Calculated properties

compound & system & theory & result \\
\hline
gaseous AlMe2(SiCl3) & name: dimethyl(trichlorosilyl)aluminium & ωB97M-V//ωB97X-D3(BJ) & proportion of Al 3p character in the extra electron's orbital in the optimised anion structure 54 %; proportion of Al 3s character in the extra electron's orbital in the optimised anion structure 16 %; proportion of H 1s character in the extra electron's orbital in the optimised anion structure 5 %; proportion of C 2p character in the extra electron's orbital in the optimised anion structure 4 %; proportion of Cl 3p character in the extra electron's orbital in the optimised anion structure 4 %; proportion of the added electron's orbital lying outside the occupied shells of the free atoms at the optimized anion geometry 9 % \\
gaseous AlH(OSiMe3) & name: hydrido(trimethylsiloxo)aluminium & ωB97M-V//ωB97X-D3(BJ) & proportion of Al 3p character in the extra electron's orbital in the optimised anion structure 44 %; proportion of Al 3s character in the extra electron's orbital in the optimised anion structure 33 %; proportion of H 1s character in the extra electron's orbital in the optimised anion structure 15 %; RMS radius of the excess-electron orbital in the relaxed anion 2.0 angstrom \\